Simulation summary

DFT-PBEsol predicts that Sc3Co2Zn (P4/mmm) has an electronic DOS in a window of about ±0.2 eV centered on the Fermi energy of 0.554 states/eV per atom, a spin polarization around the Fermi energy of 19.74 %, an isotropic shear modulus μ (Hill approximation) of 50.99 GPa, a modulus of elasticity (Hill average) of 131.7 GPa, a stiffness matrix element C11 of 174.6 GPa and a stiffness matrix element C12 of 61.68 GPa.
HSE06+D3(BJ) predicts that monoclinic ReTa2S6 (Cm) has an electronic DOS in a window of about ±0.2 eV centered on the Fermi energy of 0.284 states/eV per atom.
DFT-HSE06 gives orthorhombic Cu2Ag2EuBaGe4 (C222) (+1% uniaxial strain along [001]) an electronic DOS in a window of about ±0.2 eV centered on the Fermi energy of 0.305 states/eV per atom, a spin polarization around the Fermi energy of 2.13 % and a maximum atom-resolved spin moment of 6.946 μB.
DFT-PBEsol gives CaZnGe (P63/mmc) an electronic DOS in a window of about ±0.2 eV centered on the Fermi energy of 0.200 states/eV per atom.
DFT-r2SCAN gives delta-WN (P-6m2) (+4.5% uniaxial strain along [0001], other dimensions held) an electronic DOS in a window of about ±0.2 eV centered on the Fermi energy of 0.544 states/eV per atom, a Fermi velocity averaged over the Fermi surface of 6.937 10⁵ m/s, a strain energy of 40.59 meV/atom and a tension-positive uniaxial stress of 28.33 GPa.
DFT-HSE06 gives OsRuRh8 (P2/m) an electronic DOS in a window of about ±0.2 eV centered on the Fermi energy of 0.846 states/eV per atom.
DFT-r2SCAN gives tetragonal SnPt6Ta (P4/mmm) (-4.5% biaxial strain in the (001) plane) an electronic DOS in a window of about ±0.2 eV centered on the Fermi energy of 0.591 states/eV per atom, a strain energy of 80.36 meV/atom and a direction-averaged in-plane stress σip (positive for tension) of -19.29 GPa.
DFT (LDA) predicts that monoclinic Ge2BiSbTe6 (Cm) has an electronic DOS in a window of about ±0.2 eV centered on the Fermi energy of 0.330 states/eV per atom.
EV93 predicts that tetragonal Ag6Ni (I4/mmm) has an electronic DOS in a window of about ±0.2 eV centered on the Fermi energy of 0.446 states/eV per atom.
DFT-HSE06 predicts that trigonal Sn4CGe3 (P3m1) (remark: doubtful) has an electronic DOS in a window of about ±0.2 eV centered on the Fermi energy of 0.095 states/eV per atom.
DFT-r2SCAN predicts that monoclinic InHgBa (C2/m) has an electronic DOS in a window of about ±0.2 eV centered on the Fermi energy of 0.551 states/eV per atom.
DFT-r2SCAN predicts that rhombohedral FeMn3Hf2 (R-3m) (+2.25% biaxial strain in the (10-10) plane) has an electronic DOS in a window of about ±0.2 eV centered on the Fermi energy of 0.585 states/eV per atom, a spin polarization around the Fermi energy of 27.50 % and a maximum atom-resolved spin moment of 2.175 μB.
DFT-r2SCAN gives Ni3N (P6322) an electronic DOS in a window of about ±0.2 eV centered on the Fermi energy of 0.569 states/eV per atom, an isotropic shear modulus μ (Hill approximation) of 80.11 GPa, a modulus of elasticity (Hill average) of 214.5 GPa, a stiffness matrix element C11 of 318.9 GPa, a stiffness matrix element C12 of 171.8 GPa and a stiffness matrix element C13 of 175.6 GPa.
DFT-HSE06 gives tetragonal HfNi2Ge2 (I4/mmm) an electronic DOS in a window of about ±0.2 eV centered on the Fermi energy of 0.335 states/eV per atom.
rev-vdW-DF2 predicts that VTiPtSe6 (P3m1) (on the lattice of VSnPtSe6) has an electronic DOS in a window of about ±0.2 eV centered on the Fermi energy of 0.496 states/eV per atom, a spin polarization around the Fermi energy of 52.07 % and a maximum atom-resolved spin moment of 1.409 μB.
DFT-HSE06 gives LaHgPb (P63mc) an electronic DOS in a window of about ±0.2 eV centered on the Fermi energy of 0.567 states/eV per atom, an isotropic shear modulus μ (Hill approximation) of 19.19 GPa, a modulus of elasticity (Hill average) of 51.17 GPa, a stiffness matrix element C11 of 79.09 GPa, a stiffness matrix element C12 of 58.32 GPa and a stiffness matrix element C13 of 31.34 GPa.
DFT (LDA) gives CdZr3O (Cmcm) (on the lattice of MgZr3O) an electronic DOS in a window of about ±0.2 eV centered on the Fermi energy of 0.762 states/eV per atom.
HISS predicts that tetragonal Au4Ti (I4/m) (+0.5% uniaxial strain along [100]) has an electronic DOS in a window of about ±0.2 eV centered on the Fermi energy of 0.295 states/eV per atom, a strain energy of 0.067 meV/atom and a tension-positive uniaxial stress of 0.376 GPa.
SCAN gives Ta3MoW2C3 (P3m1) an electronic DOS in a window of about ±0.2 eV centered on the Fermi energy of 0.308 states/eV per atom.
r2SCAN-L gives trigonal SnAg2STe2 (P3m1) an electronic DOS in a window of about ±0.2 eV centered on the Fermi energy of 0.648 states/eV per atom.
DFT-PBEsol predicts that La2Pd2Sn (P4/mbm) (on the lattice of U2Pd2Sn) has an electronic DOS in a window of about ±0.2 eV centered on the Fermi energy of 0.613 states/eV per atom.
DFT-r2SCAN gives monoclinic Ga3SbN2As2 (Pm) an electronic DOS in a window of about ±0.2 eV centered on the Fermi energy of 0.026 states/eV per atom.
AM05 predicts that rhombohedral GaCu2Ca (R-3m) has an electronic DOS in a window of about ±0.2 eV centered on the Fermi energy of 0.432 states/eV per atom and a Fermi velocity averaged over the Fermi surface of 7.150 10⁵ m/s.
DFT-HSE06 gives monoclinic Ag2Te2Se (C2/m) an electronic DOS in a window of about ±0.2 eV centered on the Fermi energy of 0.377 states/eV per atom.
DFT-HSE06 gives tetragonal AlAgCo2 (P4/mmm) (on the lattice of Co2CuAl) (remark: doubtful: it relaxed to a cell whose proportions differ from the given one's by over 8%) an electronic DOS in a window of about ±0.2 eV centered on the Fermi energy of 0.246 states/eV per atom, a spin polarization around the Fermi energy of -0.84 % and a maximum atom-resolved spin moment of 1.832 μB.
DFT-HSE06 gives rhombohedral GaAl (R-3m) (-1% biaxial strain in the (0001) plane) an electronic DOS in a window of about ±0.2 eV centered on the Fermi energy of 0.335 states/eV per atom and a Fermi velocity averaged over the Fermi surface of 16.10 10⁵ m/s.
HSEsol predicts that rhombohedral InPd6 (R-3) (on the lattice of Au6In) has an electronic DOS in a window of about ±0.2 eV centered on the Fermi energy of 0.703 states/eV per atom.
rVV10 gives Nb3CN2 (Immm) (+1.5% shear strain between [010] and [001]) an electronic DOS in a window of about ±0.2 eV centered on the Fermi energy of 0.373 states/eV per atom.
DFT-PBEsol predicts that trigonal Cu5Ag4Ru (P3m1) (remark: doubtful) has an electronic DOS in a window of about ±0.2 eV centered on the Fermi energy of 0.487 states/eV per atom and a maximum atom-resolved spin moment of 0.224 μB.
DFT (LDA) predicts that tetragonal InPt6Co (P4/mmm) (+1% biaxial strain in the (001) plane) (remark: not the ground state) has an electronic DOS in a window of about ±0.2 eV centered on the Fermi energy of 1.263 states/eV per atom, a spin polarization around the Fermi energy of -29.64 %, a maximum atom-resolved spin moment of 1.902 μB, a strain energy of 2.273 meV/atom and a direction-averaged in-plane stress σip (positive for tension) of 2.356 GPa.
HSEsol gives tetragonal Cu3HfZr2 (P4/mmm) (remark: doubtful: the cells may be in different spin or electronic states, so their differences needn't come from the stated change) an electronic DOS in a window of about ±0.2 eV centered on the Fermi energy of 0.961 states/eV per atom.
DFT-PBEsol gives rhombohedral CdPd3Mg4 (R-3m) an electronic DOS in a window of about ±0.2 eV centered on the Fermi energy of 0.358 states/eV per atom, an isotropic shear modulus μ (Hill approximation) of 29.71 GPa, a modulus of elasticity (Hill average) of 80.17 GPa, a stiffness matrix element C11 of 151.9 GPa, a stiffness matrix element C12 of 67.50 GPa and a stiffness matrix element C13 of 49.25 GPa.